Formula, Symmetry, Functional, Remark, Result
Hf2PdN, R3m, PBEsol, -, "stiffness matrix element C13 122.6 GPa; stiffness matrix element C33 362.4 GPa; stiffness matrix element C44 64.01 GPa; directionally averaged bare plasma frequency 3.375 eV; in-plane Drude plasma frequency 3.950 eV; bare c-axis plasma frequency ω_p,c 1.726 eV"
NbW3, P4/mmm, SOGGA, -, stiffness matrix element C13 190.6 GPa; stiffness matrix element C33 486.2 GPa; stiffness matrix element C44 123.1 GPa; Poisson's ratio (Voigt–Reuss–Hill average) 0.302; polycrystalline longitudinal elastic wave velocity v_l 5.292 km s⁻¹; transverse elastic wave velocity in the polycrystal 2.817 km s⁻¹
HgGaCl, P3m1, r²SCAN+rVV10, -, stiffness matrix element C13 18.92 GPa; stiffness matrix element C33 21.23 GPa; stiffness matrix element C44 10.28 GPa; Poisson's ratio (Voigt–Reuss–Hill average) 0.415; polycrystalline longitudinal elastic wave velocity v_l 2.055 km s⁻¹; transverse elastic wave velocity in the polycrystal 0.782 km s⁻¹
Ba2Ga, I4/mmm, PBEsol, -, stiffness matrix element C13 8.43 GPa; stiffness matrix element C33 18.85 GPa; stiffness matrix element C44 10.14 GPa; directionally averaged bare plasma frequency 3.558 eV; in-plane Drude plasma frequency 4.055 eV; ρ × λ (directional average) 22.05 10⁻¹⁶ Ω m²
Ir4Fe, R-3m, PBEsol, -, stiffness matrix element C13 159.1 GPa; stiffness matrix element C33 640.4 GPa; stiffness matrix element C44 178.5 GPa; largest local magnetic moment (spin contribution) 2.404 μ_B; Poisson's ratio (Voigt–Reuss–Hill average) 0.241; polycrystalline longitudinal elastic wave velocity v_l 5.495 km s⁻¹
CaAgTeCl, R-3m, LDA, -, stiffness matrix element C13 46.27 GPa; stiffness matrix element C33 80.19 GPa; stiffness matrix element C44 14.59 GPa; Poisson's ratio (Voigt–Reuss–Hill average) 0.388
LiBa4AuC2O10, I-42m, HSE06, -, stiffness matrix element C13 42.04 GPa; stiffness matrix element C33 105.2 GPa; stiffness matrix element C44 23.33 GPa; Poisson's ratio (Voigt–Reuss–Hill average) 0.300; polycrystalline longitudinal elastic wave velocity v_l 4.365 km s⁻¹; transverse elastic wave velocity in the polycrystal 2.332 km s⁻¹
Ga2AlP2As, I-4m2, LDA, -, "stiffness matrix element C13 63.97 GPa; stiffness matrix element C33 128.6 GPa; stiffness matrix element C44 61.36 GPa; Poisson's ratio (Voigt–Reuss–Hill average) 0.265; hardness (Vickers, empirical estimate) 7.259 GPa; polycrystalline longitudinal elastic wave velocity v_l 6.102 km s⁻¹"
CaHgCl2, R-3m, PBEsol, -, stiffness matrix element C13 3.32 GPa; stiffness matrix element C33 7.78 GPa; stiffness matrix element C44 1.61 GPa; Poisson's ratio (Voigt–Reuss–Hill average) 0.271; polycrystalline longitudinal elastic wave velocity v_l 1.887 km s⁻¹; transverse elastic wave velocity in the polycrystal 1.058 km s⁻¹
EuPtAgGe2, I-4m2, HSE06, not the ground state, stiffness matrix element C13 70.86 GPa; stiffness matrix element C33 137.3 GPa; stiffness matrix element C44 43.65 GPa; largest local magnetic moment (spin contribution) 6.973 μ_B; Poisson's ratio (Voigt–Reuss–Hill average) 0.311; polycrystalline longitudinal elastic wave velocity v_l 3.729 km s⁻¹
GaBiCl6, P312, rVV10, -, stiffness matrix element C13 3.28 GPa; stiffness matrix element C33 22.29 GPa; stiffness matrix element C44 2.16 GPa; Poisson's ratio (Voigt–Reuss–Hill average) 0.340
WVS2Se2, P-6m2, rVV10, -, stiffness matrix element C13 12.15 GPa; stiffness matrix element C33 53.63 GPa; stiffness matrix element C44 11.18 GPa; largest local magnetic moment (spin contribution) 0.902 μ_B; Poisson's ratio (Voigt–Reuss–Hill average) 0.258
ordered Mg0.5Zn0.5Hf, P4mm, PBEsol, -, "stiffness matrix element C13 70.40 GPa; stiffness matrix element C33 118.6 GPa; stiffness matrix element C44 73.24 GPa; directionally averaged bare plasma frequency 4.011 eV; in-plane Drude plasma frequency 4.395 eV; bare c-axis plasma frequency ω_p,c 3.106 eV"
LaInS2, R-3m, WC, -, stiffness matrix element C13 35.80 GPa; stiffness matrix element C33 71.97 GPa; stiffness matrix element C44 27.16 GPa; Poisson's ratio (Voigt–Reuss–Hill average) 0.290; polycrystalline longitudinal elastic wave velocity v_l 4.048 km s⁻¹; transverse elastic wave velocity in the polycrystal 2.200 km s⁻¹
TiZrNi, I4mm, PBEsol, -, "stiffness matrix element C13 119.2 GPa; stiffness matrix element C33 163.9 GPa; stiffness matrix element C44 53.61 GPa; directionally averaged bare plasma frequency 4.000 eV; in-plane Drude plasma frequency 4.129 eV; bare c-axis plasma frequency ω_p,c 3.728 eV"
ordered IrIn0.5Al0.5, P4/mmm, PBEsol, -, stiffness matrix element C13 179.3 GPa; stiffness matrix element C33 280.8 GPa; stiffness matrix element C44 98.42 GPa; Poisson's ratio (Voigt–Reuss–Hill average) 0.318; polycrystalline longitudinal elastic wave velocity v_l 4.825 km s⁻¹; transverse elastic wave velocity in the polycrystal 2.494 km s⁻¹
TiSn2C3, P63mc, PBEsol, -, stiffness matrix element C13 75.43 GPa; stiffness matrix element C33 261.3 GPa; stiffness matrix element C44 47.05 GPa; Poisson's ratio (Voigt–Reuss–Hill average) 0.300; polycrystalline longitudinal elastic wave velocity v_l 6.265 km s⁻¹; transverse elastic wave velocity in the polycrystal 3.348 km s⁻¹
CsScS2, R-3m, PBEsol, -, stiffness matrix element C13 28.23 GPa; stiffness matrix element C33 112.4 GPa; stiffness matrix element C44 31.17 GPa; Poisson's ratio (Voigt–Reuss–Hill average) 0.244; polycrystalline longitudinal elastic wave velocity v_l 4.788 km s⁻¹; transverse elastic wave velocity in the polycrystal 2.786 km s⁻¹
CuGeBiTe, R3m, LDA, -, stiffness matrix element C13 32.99 GPa; stiffness matrix element C33 97.80 GPa; stiffness matrix element C44 17.54 GPa; Poisson's ratio (Voigt–Reuss–Hill average) 0.337; polycrystalline longitudinal elastic wave velocity v_l 3.430 km s⁻¹; transverse elastic wave velocity in the polycrystal 1.701 km s⁻¹
Ca2PtH4, I4/mmm, BEEF-vdW, -, stiffness matrix element C13 23.85 GPa; stiffness matrix element C33 104.1 GPa; stiffness matrix element C44 23.38 GPa; Poisson's ratio (Voigt–Reuss–Hill average) 0.240; polycrystalline longitudinal elastic wave velocity v_l 4.078 km s⁻¹; transverse elastic wave velocity in the polycrystal 2.385 km s⁻¹
RbScIn2I6, R3, PBEsol, -, stiffness matrix element C13 10.66 GPa; stiffness matrix element C33 12.77 GPa; stiffness matrix element C44 5.20 GPa; Poisson's ratio (Voigt–Reuss–Hill average) 0.419; polycrystalline longitudinal elastic wave velocity v_l 1.901 km s⁻¹; transverse elastic wave velocity in the polycrystal 0.709 km s⁻¹
HfNbInAl, P4mm, PBEsol, -, stiffness matrix element C13 86.12 GPa; stiffness matrix element C33 197.8 GPa; stiffness matrix element C44 89.33 GPa; directionally averaged bare plasma frequency 4.144 eV; in-plane Drude plasma frequency 4.340 eV; ρ × λ (directional average) 15.98 10⁻¹⁶ Ω m²
Sr4SbBiO, I4mm, HSE06, -, stiffness matrix element C13 20.77 GPa; stiffness matrix element C33 58.60 GPa; stiffness matrix element C44 24.89 GPa; Poisson's ratio (Voigt–Reuss–Hill average) 0.215; polycrystalline longitudinal elastic wave velocity v_l 3.776 km s⁻¹; transverse elastic wave velocity in the polycrystal 2.275 km s⁻¹
ZrRh2Pd, P4/mmm, PBEsol, -, "stiffness matrix element C13 173.4 GPa; stiffness matrix element C33 325.5 GPa; stiffness matrix element C44 139.9 GPa; directionally averaged bare plasma frequency 5.423 eV; in-plane Drude plasma frequency 5.500 eV; bare c-axis plasma frequency ω_p,c 5.268 eV"